product complex for the gas-phase ligand-exchange reaction TaH3(CH3O)2 + SiH4 → TaH4(CH3O) + SiH3OCH3, singlet spin state by ωB97X-D3(BJ) → entropy difference ΔS vs. free reactants (298 K, 1 bar) -141.0 J/(mol K), Ta···Si separation in the additional bonding contact between the reactants 3.14 Å, Ta-Si Mayer bond order (extra bond between the reactants) 0.17, sum of Hirshfeld charges on the atoms of the first reactant 0.03 e
gaseous InMe2(iPr-amd), name: (N,N'-diisopropylacetamidinato)dimethylindium by G0W0@ωB97X-D3(BJ)//ωB97X-D3(BJ) (remark: not checked against measurements) → negative of the energy of occupied level 8 relative to vacuum, counted from the highest, degenerate levels grouped 12.6 eV, negative of the energy of occupied level 9 relative to vacuum, counted from the highest, degenerate levels grouped 12.8 eV, negative of the energy of occupied level 10 relative to vacuum, counted from the highest, degenerate levels grouped 13.3 eV, negative of the energy of occupied level 11 relative to vacuum, counted from the highest, degenerate levels grouped 13.6 eV, negative of the energy of occupied level 12 relative to vacuum, counted from the highest, degenerate levels grouped 13.7 eV, negative of the energy of occupied level 13 relative to vacuum, counted from the highest, degenerate levels grouped 14.0 eV
F/Si(110) at a coverage of one F on every top-layer Si atom, etch step (*Si)(*SiF)2SiF + HCl(g) → (*Si)(*SiF)SiClF + *SiHF (HCl breaking the Si-Si chain bond), periodic slab with a lateral area of 1.25 nm² by transition-state theory on HSE06-D3(BJ)//r2SCAN+rVV10 with a ωB97M-V cluster correction (remark: r2SCAN+rVV10 missed its lab check on barriers) → log10 of the reaction rate per free site in s⁻¹ from the gas phase at 1 Torr and 25 °C -30.6, log10 of the reaction rate per free site in s⁻¹ from the gas phase at 1 Torr and 250 °C -16.3, log10 of the reaction rate per free site in s⁻¹ from the gas phase at 1 Torr and 600 °C -8.5, log base 10 of the per-second reaction rate constant of the adsorbed species at 25 °C -24.2, log base 10 of the per-second reaction rate constant of the adsorbed species at 250 °C -8.8
glassy Ga2O3, Ga atom (bonded to 5 O; 3.13 Å from the defect) at an O vacancy (charge 0; the missing O was bonded to 4 Ga; nearest metals Ga at 2.0 Å, Ga at 2.1 Å, Ga at 2.3 Å, Ga at 2.3 Å and Ga at 3.1 Å) by LAK on r2SCAN geometries (remark: such values missed their lab check; a learned potential made the glass) → ⁷¹Ga quadrupolar coupling constant C_Q 17.5 MHz
wurtzite ZnS with Cd on 25% of the cation sites, stress-free, one quasi-random Zn36Cd12S48 cell, uniform polarization reversal through the layered hexagonal structure by HSE06 on r2SCAN+rVV10 geometries (remark: not checked against measurements) → polarization reversal barrier 301.2 meV per formula unit
Rh(acac)(cod) adsorbed on Rh(211) precovered with 5.6 Al per nm², 1.78 nm² cell, acac: acetylacetonate, cod: 1,5-cyclooctadiene by rev-vdW-DF2 (remark: it may split as it lands) → max. C-O bond length (adsorbate) 1.48 Å, max. Rh-C bond length (adsorbate) 2.17 Å
(0001) face of hexagonal-phase La2O3 after hydroxylation, with OH at an areal density of 10.0 nm⁻², surface O atom (bonded to H and 2 La; donating an H bond to S; 0.1 Å below the adsorbate-free surface's top heavy atom; one of 2 alike) beside reacted H2S (split into SH (on La) and H (on O)), at a coverage of 0.83/nm² by r2SCAN ΔSCF on r2SCAN+rVV10 geometries (remark: its lab check passed, but had no case like this; one of several forms of this termination; the surface is metastable, as it has a lower form; the substrate's O line converged slowly; other products may be lower; a little less sure, as it converged slowly) → ΔE_B(O 1s) relative to the substrate line 1.51 eV, O 1s core-level shift from the substrate line (final-state part only) 1.12 eV
rhombohedral YOF, gold incorporated on the yttrium sublattice (Au_Y) by G0W0@r2SCAN + r2SCAN relaxation energies (remark: spin-orbit coupling matters here, and is left out; less sure for a partly filled d or f shell; the host's gap may be too narrow; not converged with the cell's size; not checked against measurements) → ε(0/-1) − E_v 3.05 eV, ε(-1/-2) − E_v 3.44 eV
the reaction Ti(N(CH3)2)2Cl2* → Ti(N(CH3)2)2Cl* + Cl* on Si-terminated C54-TiSi2(111) precovered with 8.8 Si per nm², 1.36 nm² cell by rev-vdW-DF2 (remark: this method missed its lab check on clean surfaces' barriers; DFT didn't follow the whole path; it binds differently on the clean surface) → change in transition-state energy from the clean surface, with both energies relative to the gas 0.57 eV
amorphous phase of In-Ga-Zn-O with 2:3:1 cation stoichiometry, O atom (bonded to 1 In and 2 Ga at 1.82 to 2.22 Å), quenched structure 8, no defects by DFT-r2SCAN (remark: such values missed their lab check; a learned potential made the glass) → nuclear quadrupole coupling constant C_Q of ¹⁷O 6.17 MHz, quadrupole asymmetry parameter η 0.34
bare monoclinic HfO2(-111), C atom (bonded to 3 H and N, and to Hf of the surface) of intact adsorbed ZrCp(NMe2)3, coverage 0.76 per nm² by PBEsol ΔSCF on r2SCAN+rVV10 geometries (remark: not checked against measurements) → ΔE_B(C 1s) vs. gas-phase CpZr[N(CH3)2]3 (C bonded to 3 H and N) 0.07 eV
amorphous phase of In-Ga-Zn-O with 1:4:1 cation stoichiometry, In atom (bonded to 5 O; to 4 O without the defect; 1.85 Å from the defect) at an O vacancy (charge +2; the missing O was bonded to 1 In and 2 Ga; nearest metals In at 1.8 Å, Ga at 2.2 Å, Ga at 2.5 Å, In at 3.2 Å and Ga at 3.5 Å) by LAK on r2SCAN geometries (remark: such values missed their lab check, which had only other elements; a learned potential made the glass; includes a lasting rearrangement of the glass; the sign means little, as η is near 1) → indium-115 quadrupolar coupling C_Q 100 MHz
SiH3CH3* → SiH2CH3* + H* on I-precovered, Si-terminated TaSi2(10-12) (6.5 I/nm²), simulation cell of 1.53 nm² in the surface plane by RPBE//rev-vdW-DF2 (remark: an adsorbed state may be short-lived; the surface itself rearranges; the barrier may be far too high, as the path may not begin at the reactant's lowest pose; the layer rearranges into a higher form than its reference, and a lower one may exist; the search may have missed a lower arrangement of the layer; the barrier may be far too high, as the top wasn't joined to the reactant; getting through the layer probably has a higher barrier; no saddle, as the path falls straight to the products) → maximum energy along the proposed path relative to the separately adsorbed products 0.46 eV
hydrolysis of the Si–Ge bond in the SiGe cluster model Si(OH)2F-GeH3 by H2O in aqueous solution, 3 additional explicit water molecules, pure water, associative mechanism by r2SCAN-D4/SMD//B3LYP-D4 (remark: this method missed its lab check) → Gibbs free energy change from the separated reactants to the product complex at 25 °C -90.6 kJ mol⁻¹
otherwise passivated Si(001)-(2×1):Cl surface, reaction F* + H* → HF(g) (recombinative desorption) at the two atoms of one dimer (Ge-F and Ge-H), periodic cell with a 2.36 nm² cross section by r2SCAN+rVV10 → transition-state shift in the cell's outward dipole with respect to the surface before the reaction step 0.07 e Å, Hirshfeld charge at the TS geometry of the F atom taking part in the reaction -0.15 e, Hirshfeld charge at the TS geometry of the H atom taking part in the reaction 0.06 e, Δμ_z per cell (z outward, surface after the step minus surface before, any gaseous product removed) 0.11 e Å
rock salt Al0.67Sc0.33N with Zn on 8.33% of the cation sites and Hf on 8.33% of the cation sites, stress-free, one quasi-random Al24Sc16Hf4Zn4N48 cell by r2SCAN+rVV10 → Bader charge of Al (average) 2.52 e, Bader charge of Sc (average) 1.89 e, Bader charge of Zn (average) 1.13 e, Bader charge of Hf (average) 2.39 e, Bader charge of N (average) -2.18 e
SiO2 on Si0.75Ge0.25(001) strained to Si, Si dangling bond (backed by two Si and one Ge, a model of the Pb1 centre) near the interface, 1.0 Å into the Si0.75Ge0.25 from interface 1, total charge 0, reaction: Si• + H2S → Si-SH + H by r2SCAN + transition-state theory with a kT/h prefactor (remark: one path at one site in one model; an end point may not be fully relaxed; not checked against measurements) → log10 k_f (k_f in s⁻¹, ZPE-corrected) at 125 °C -6.4, log10 k_f (k_f in s⁻¹, ZPE-corrected) at 400 °C 1.7
initially bare α-Al2O3(0001), then modified (added HCl: 0.7 per nm²), recoil ejection of Cl from the surface, outermost Cl coordinated to 1 Al of the surface, kicked straight out along the normal, lateral cell area 1.37 nm², 0 K by DFT-r2SCAN → pre-recoil Cl–Al bond distance between the kicked species and the surface 2.12 Å, Bader charge on the kicked Cl atom before the kick -0.83 e, avg. Bader charge (bonded Al neighbors, pre-kick) 2.46 e
rutile SnO2, silver incorporated on the tin sublattice (Ag_Sn), N↑ − N↓ equivalent to 0 μB at q = +1 and 1 μB at q = 0 by HISS (remark: a lower electronic state was found; such values missed their lab check) → vertical emission energy for radiative capture of an electron by the defect in charge state +1 1.84 eV, vertical absorption energy for exciting an electron from the defect at charge 0 to the conduction band 3.80 eV, vertical photoluminescence energy for hole capture at charge 0 0.25 eV, E_abs for hole photoemission to the valence band from q = +1 (vertical) 2.21 eV
the gas-phase abstraction Al(C2H5)3 + H → Al(C2H4)(C2H5)2 + H2 by CCSD(T)//ωB97X-D3(BJ) (remark: the same calculation in ωB97M-V missed its lab check on activation energies) → ΔH‡(298 K) relative to separated reactants on the doublet surface 12.9 kJ mol⁻¹
reaction Mo((CH3)3CN)2(N(CH3)2)2(g) + 2 NH3(g) → MoN(s) + 2 CH3C(CH2)CH3(g) + 4 HCN(g) + 8 H2(g) + 1/2 N2(g) by RPBE//rev-vdW-DF2 (remark: this method missed its lab check, putting depositions too far uphill) → ΔE_el for the reaction 8.34 eV, reaction free energy at 200 °C with each gas at 1 bar -1.26 eV, reaction free energy at 300 °C with each gas at 1 bar -2.83 eV, reaction free energy at 400 °C with each gas at 1 bar -4.41 eV
cyclic CCCH2CH2CHCHCH2CH2 adsorbed on the Ir(100) surface by rev-vdW-DF2 → nearest surface Ir distance from adsorbate C 2.07 Å, longest intra-adsorbate C-C bond length 1.57 Å, intramolecular C–H bond length of the adsorbed species 1.16 Å
the reaction SiFI2* → SiI2* + F* on Si-terminated ZrSi2(021) (axes c < a < b) by harmonic transition-state theory on rev-vdW-DF2 (remark: this method missed its lab check on barriers) → log10(k_f/s⁻¹) at 200 °C 4.8, log10(k_f/s⁻¹) at 300 °C 6.1, log10(k_f/s⁻¹) at 400 °C 7.1, log10 of the site-normalized backward rate constant in s⁻¹ at unit coverages, 300 °C 3.6
an O vacancy with added N near the interface of amorphous ZrO2 on amorphous Al2O3, 0.1 Å into the amorphous Al2O3 from interface 1 by DFT-r2SCAN (remark: one site in one model; a metastable level in HSE06; includes a wider rearrangement of the stack; the same calculation in HSE06 missed its lab check) → E(0/-1) − E_V, with E_V of amorphous ZrO2 1.38 eV